{"formula": "MgZr2Rh", "sg": "#99", "xc": "DFT (r2SCAN)", "DOS within ~0.2 eV of EF [states/eV per atom]": 0.464, "⟨vF⟩ [10⁵ m/s]": 4.213, "direction-averaged Drude plasma frequency [eV]": 3.509, "intraband plasma frequency ωp (E ∥ ab) [eV]": 3.644, "ωp ∥ c [eV]": 3.223, "bulk resistivity × MFP, directional mean [10⁻¹⁶ Ω m²]": 20.36}
{"formula": "TiAgZnAl", "sg": "#216", "xc": "OFR2", "DOS within ~0.2 eV of EF [states/eV per atom]": 0.617, "⟨vF⟩ [10⁵ m/s]": 3.010}
{"formula": "Ni2CuZn", "sg": "#12", "xc": "LDA (VWN)", "DOS within ~0.2 eV of EF [states/eV per atom]": 0.721, "⟨vF⟩ [10⁵ m/s]": 4.011, "maximum local spin moment [μB]": 0.000}
{"formula": "Sn2S2SeTe", "sg": "#156", "case": "uniaxial [1-100] strain of +1%", "xc": "HSE06+D3(BJ)", "DOS within ~0.2 eV of EF [states/eV per atom]": 0.114, "strain-induced change in total energy [meV/atom]": 0.577, "uniaxial stress (tension positive) [GPa]": 0.661}
{"formula": "TiAl3-type TaNi3", "xc": "N12", "DOS within ~0.2 eV of EF [states/eV per atom]": 0.358, "⟨vF⟩ [10⁵ m/s]": 4.604}
{"formula": "BaZnIn", "sg": "#12", "xc": "DFT-PBEsol", "DOS within ~0.2 eV of EF [states/eV per atom]": 0.781, "VRH shear modulus G [GPa]": 15.63, "Young's modulus E in the Hill approximation [GPa]": 40.18, "direction-averaged Drude plasma frequency [eV]": 3.543, "bulk resistivity × MFP, directional mean [10⁻¹⁶ Ω m²]": 17.21, "Poisson's ratio νH in the Hill approximation": 0.286}
{"formula": "Ti4GaGeN2", "sg": "P-6m2", "xc": "r²SCAN+D3(BJ)-ATM", "DOS within ~0.2 eV of EF [states/eV per atom]": 0.449}
{"formula": "ZnPtAs", "sg": "F-43m", "xc": "hybrid DFT (HSE06)", "DOS within ~0.2 eV of EF [states/eV per atom]": 0.319, "⟨vF⟩ [10⁵ m/s]": 9.234}
{"formula": "BaSi", "sg": "Imma", "case": "on the lattice of BaAl", "xc": "rev-vdW-DF2", "DOS within ~0.2 eV of EF [states/eV per atom]": 0.352, "⟨vF⟩ [10⁵ m/s]": 4.818}
{"formula": "HgTe", "sg": "#194", "xc": "LAK", "DOS within ~0.2 eV of EF [states/eV per atom]": 0.475, "⟨vF⟩ [10⁵ m/s]": 5.416}
{"formula": "Ta4Mo", "sg": "#166", "case": "uniaxial [11-20] strain of +2.25%", "xc": "OFR2", "DOS within ~0.2 eV of EF [states/eV per atom]": 1.074, "strain-induced change in total energy [meV/atom]": 4.603, "uniaxial stress (tension positive) [GPa]": 4.016}
{"formula": "MoGeO2", "sg": "#166", "xc": "hybrid DFT (HSE06)", "remark": "doubtful", "DOS within ~0.2 eV of EF [states/eV per atom]": 0.273}
{"formula": "Ti3Mo3Al2", "sg": "Pmm2", "xc": "DFT (LDA)", "DOS within ~0.2 eV of EF [states/eV per atom]": 1.367}
{"formula": "TaTiN", "sg": "#164", "xc": "DFT-PBEsol", "DOS within ~0.2 eV of EF [states/eV per atom]": 0.294, "VRH shear modulus G [GPa]": 134.8, "Young's modulus E in the Hill approximation [GPa]": 341.0, "elastic tensor component C11 [GPa]": 447.7, "elastic tensor component C12 [GPa]": 133.5, "elastic tensor component C13 [GPa]": 138.8}
{"formula": "Cu3AsS4", "sg": "#215", "case": "(111) biaxial strain, ε = +1%", "xc": "DFT-PBEsol", "DOS within ~0.2 eV of EF [states/eV per atom]": 0.331, "strain-induced change in total energy [meV/atom]": 1.506, "average in-plane stress (tensile positive) [GPa]": 1.355}
{"formula": "TiNb6In", "sg": "#200", "xc": "hybrid DFT (HSE06)", "DOS within ~0.2 eV of EF [states/eV per atom]": 0.954}